According to PET-MAD-S 1.6+D3(BJ) (machine-learned potential), MgCdSi2As4 [I-4] has a Hill-averaged shear modulus G_H of 32.63 GPa, a VRH-averaged elastic modulus E of 83.75 GPa, an elastic tensor component C11 of 100.2 GPa, an elastic tensor component C12 of 48.39 GPa, an elastic tensor component C13 of 51.75 GPa and an elastic tensor component C33 of 79.04 GPa.
According to MACE-MPA-0 (machine-learned potential), BaPbLu4O8 [Amm2] has a Hill-averaged shear modulus G_H of 51.26 GPa, a VRH-averaged elastic modulus E of 133.6 GPa, a Γ-point frequency of the computational cell's topmost phonon branch of 562.2 1/cm, a Poisson's ratio (Voigt–Reuss–Hill average) of 0.303, a polycrystalline longitudinal elastic wave velocity v_l of 4.415 km/s and a transverse sound velocity v_t of the polycrystalline aggregate of 2.346 km/s.
According to PBEsol, Sc6Zn2CO [Fm-3m] has a Hill-averaged shear modulus G_H of 73.49 GPa, a VRH-averaged elastic modulus E of 178.3 GPa, a Γ-point frequency of the computational cell's topmost phonon branch of 559.4 1/cm, a Poisson's ratio (Voigt–Reuss–Hill average) of 0.213, a polycrystalline longitudinal elastic wave velocity v_l of 6.911 km/s and a transverse sound velocity v_t of the polycrystalline aggregate of 4.173 km/s.
At the PET-MAD-S 1.6 (machine-learned potential) level, Be2CdSSe2 [Cmc21] shows a Hill-averaged shear modulus G_H of 37.64 GPa, a VRH-averaged elastic modulus E of 95.91 GPa, a Poisson's ratio (Voigt–Reuss–Hill average) of 0.274, a polycrystalline longitudinal elastic wave velocity v_l of 5.134 km/s, a transverse sound velocity v_t of the polycrystalline aggregate of 2.864 km/s and a Debye temperature (elastic) of 353.8 K.
According to MACE-MPA-0 (machine-learned potential), Ba2SrCu6Ga3 [C2/m] has a Hill-averaged shear modulus G_H of 22.31 GPa, a VRH-averaged elastic modulus E of 57.44 GPa, a Γ-point frequency of the computational cell's topmost phonon branch of 197.3 1/cm, a BaCu2Ga–SrCu2Ga mixing energy (R-3m endmembers as reference) of 2.312 meV atom⁻¹, a Poisson's ratio (Voigt–Reuss–Hill average) of 0.287 and a polycrystalline longitudinal elastic wave velocity v_l of 3.588 km/s.
According to PET-OMAD-S (machine-learned potential), TaTi2Ru3 [P4/mmm] has a Hill-averaged shear modulus G_H of 89.50 GPa, a VRH-averaged elastic modulus E of 236.3 GPa, an elastic tensor component C11 of 338.8 GPa, an elastic tensor component C12 of 131.9 GPa, an elastic tensor component C13 of 173.2 GPa and an elastic tensor component C33 of 342.3 GPa.
According to MACE-MPA-0 (machine-learned potential), IrPdAl4 [C2/m] has a Hill-averaged shear modulus G_H of 65.88 GPa, a VRH-averaged elastic modulus E of 174.8 GPa, a Poisson's ratio (Voigt–Reuss–Hill average) of 0.327, a polycrystalline longitudinal elastic wave velocity v_l of 5.740 km/s, a transverse sound velocity v_t of the polycrystalline aggregate of 2.911 km/s and a Debye temperature (elastic) of 398.6 K.
According to SevenNet-0 (machine-learned potential), Zr3Mn2Pd [P4/mmm] has a Hill-averaged shear modulus G_H of 38.32 GPa, a VRH-averaged elastic modulus E of 107.2 GPa, an elastic tensor component C11 of 227.9 GPa, an elastic tensor component C12 of 158.3 GPa, an elastic tensor component C13 of 143.7 GPa and an elastic tensor component C33 of 240.3 GPa.
According to rVV10, ordered Zr0.75Ti0.25Se2 [R-3m] has a Hill-averaged shear modulus G_H of 13.82 GPa, a VRH-averaged elastic modulus E of 36.49 GPa, an elastic tensor component C11 of 100.2 GPa, an elastic tensor component C12 of 23.71 GPa, an elastic tensor component C13 of 12.58 GPa and an elastic tensor component C33 of 39.56 GPa.
At the PET-OMat-S (machine-learned potential) level, ordered Mg1.5Zn0.5Au [Cmmm] shows a Hill-averaged shear modulus G_H of 23.36 GPa, a VRH-averaged elastic modulus E of 62.70 GPa, a Poisson's ratio (Voigt–Reuss–Hill average) of 0.342, a polycrystalline longitudinal elastic wave velocity v_l of 3.445 km/s, a transverse sound velocity v_t of the polycrystalline aggregate of 1.688 km/s and a Debye temperature (elastic) of 215.5 K.
According to PET-OMat-S (machine-learned potential), HfSc3Pd2Au6 [I4mm] has a Hill-averaged shear modulus G_H of 47.53 GPa, a VRH-averaged elastic modulus E of 126.7 GPa, a Γ-point frequency of the computational cell's topmost phonon branch of 229.9 1/cm, a Sc2PdAu3–Hf2PdAu3 mixing energy (P4mm endmembers as reference) of 2.280 meV atom⁻¹, a Poisson's ratio (Voigt–Reuss–Hill average) of 0.333 and a polycrystalline longitudinal elastic wave velocity v_l of 3.831 km/s.
According to PET-MAD-S 1.6 (machine-learned potential), CuHg2AlTe4 [I-4] has a Hill-averaged shear modulus G_H of 17.74 GPa, a VRH-averaged elastic modulus E of 47.16 GPa, an elastic tensor component C11 of 60.34 GPa, an elastic tensor component C12 of 39.52 GPa, an elastic tensor component C13 of 38.99 GPa and an elastic tensor component C33 of 58.39 GPa.
According to vdW-DF2, Cd6ZrO8 [Fm-3m] has a Hill-averaged shear modulus G_H of 35.69 GPa, a VRH-averaged elastic modulus E of 95.48 GPa, an elastic tensor component C11 of 136.6 GPa, an elastic tensor component C12 of 78.83 GPa, an elastic tensor component C44 of 41.11 GPa and a Poisson's ratio (Voigt–Reuss–Hill average) of 0.338.
At the MACE-MPA-0 (machine-learned potential) level, ordered Mg0.5Hg0.5S [C2/m] shows a Hill-averaged shear modulus G_H of 14.46 GPa, a VRH-averaged elastic modulus E of 38.04 GPa, a Poisson's ratio (Voigt–Reuss–Hill average) of 0.316, a polycrystalline longitudinal elastic wave velocity v_l of 3.182 km/s, a transverse sound velocity v_t of the polycrystalline aggregate of 1.652 km/s and a Debye temperature (elastic) of 194.6 K.
According to MACE-MPA-0 (machine-learned potential), PtAu2Cu4 [I4/mmm] has a Hill-averaged shear modulus G_H of 47.21 GPa, a VRH-averaged elastic modulus E of 126.2 GPa, an elastic tensor component C11 of 198.3 GPa, an elastic tensor component C12 of 72.83 GPa, an elastic tensor component C13 of 113.8 GPa and an elastic tensor component C33 of 161.7 GPa.
According to PET-OMat-S (machine-learned potential), Mg2CdZnO4 [P3m1] has a Hill-averaged shear modulus G_H of 38.14 GPa, a VRH-averaged elastic modulus E of 102.5 GPa, an elastic tensor component C11 of 158.4 GPa, an elastic tensor component C12 of 80.20 GPa, an elastic tensor component C13 of 83.83 GPa and an elastic tensor component C33 of 172.2 GPa.
According to PET-OMat-S (machine-learned potential), Ir5Tl [Cmmm] has a Hill-averaged shear modulus G_H of 95.73 GPa, a VRH-averaged elastic modulus E of 254.3 GPa, a Poisson's ratio (Voigt–Reuss–Hill average) of 0.328, a polycrystalline longitudinal elastic wave velocity v_l of 4.278 km/s, a transverse sound velocity v_t of the polycrystalline aggregate of 2.163 km/s and a Debye temperature (elastic) of 287.9 K.
According to PET-OMat-S (machine-learned potential), RbKLiP [P63mc] has a Hill-averaged shear modulus G_H of 6.70 GPa, a VRH-averaged elastic modulus E of 16.40 GPa, an elastic tensor component C11 of 31.38 GPa, an elastic tensor component C12 of 13.66 GPa, an elastic tensor component C13 of 3.76 GPa and an elastic tensor component C33 of 7.96 GPa.
According to PBEsol, K3ScCl6 [R-3] has a Hill-averaged shear modulus G_H of 6.65 GPa, a VRH-averaged elastic modulus E of 17.64 GPa, an elastic tensor component C11 of 30.60 GPa, an elastic tensor component C12 of 15.60 GPa and an elastic tensor component C13 of 10.66 GPa.
At the MACE-MPA-0 (machine-learned potential) level, Mn2CoRu3Sn2 [Fmmm] shows a Hill-averaged shear modulus G_H of 91.85 GPa, a VRH-averaged elastic modulus E of 238.1 GPa, a Γ-point frequency of the computational cell's topmost phonon branch of 260.1 1/cm, a MnCo2Sn–MnRu2Sn mixing energy (P4/mmm endmembers as reference) of 29.44 meV atom⁻¹, a Poisson's ratio (Voigt–Reuss–Hill average) of 0.296 and a polycrystalline longitudinal elastic wave velocity v_l of 5.672 km/s.
At the PET-OMat-S (machine-learned potential) level, HgIn2Se2Te2 [C2] shows a Hill-averaged shear modulus G_H of 12.61 GPa, a VRH-averaged elastic modulus E of 31.97 GPa, a Poisson's ratio (Voigt–Reuss–Hill average) of 0.268, a polycrystalline longitudinal elastic wave velocity v_l of 2.604 km/s, a transverse sound velocity v_t of the polycrystalline aggregate of 1.465 km/s and a Debye temperature (elastic) of 149.7 K.
At the SevenNet-l3i5 (machine-learned potential) level, Mg2Cd3Se2Te3 [Imm2] shows a Hill-averaged shear modulus G_H of 12.66 GPa, a VRH-averaged elastic modulus E of 33.94 GPa, a Poisson's ratio (Voigt–Reuss–Hill average) of 0.341, a polycrystalline longitudinal elastic wave velocity v_l of 3.341 km/s, a transverse sound velocity v_t of the polycrystalline aggregate of 1.643 km/s and a Debye temperature (elastic) of 171.6 K.
According to SevenNet-l3i5 (machine-learned potential), ZnLuNO [Pmma] has a Hill-averaged shear modulus G_H of 37.28 GPa, a VRH-averaged elastic modulus E of 101.6 GPa, a Poisson's ratio (Voigt–Reuss–Hill average) of 0.363, a polycrystalline longitudinal elastic wave velocity v_l of 4.590 km/s, a transverse sound velocity v_t of the polycrystalline aggregate of 2.131 km/s and a Debye temperature (elastic) of 298.8 K.
According to PBEsol, NaBeSb [P-6m2] has a Hill-averaged shear modulus G_H of 19.40 GPa, a VRH-averaged elastic modulus E of 49.26 GPa, an elastic tensor component C11 of 121.9 GPa, an elastic tensor component C12 of 34.41 GPa, an elastic tensor component C13 of 4.08 GPa and an elastic tensor component C33 of 43.59 GPa.